First-principles data

* reaction Al(dmap)I2* → Al(dmap)I* + I* on Al/Ni-terminated NiAl(110), dmap: 1-dimethylamino-2-propoxide: rev-vdW-DF2 (remark: the barrier may be too low, as DFT didn't follow the whole path) Al–I distance in the transition state, breaking bond 3.64 Å, absolute value of the transition-state imaginary frequency, frozen slab 10 cm^-1, total net Bader charge of the adsorbed species in the TS geometry -0.44 e, E$_{ZPE}$(TS) − E$_{ZPE}$(IS) -0.01 eV